First-principles data

Calculations on In2Ga2S3Se in No. 8 (+1% biaxial strain parallel to (100)) with r²SCAN+D3(BJ) yield a computed band gap of 1.20 eV.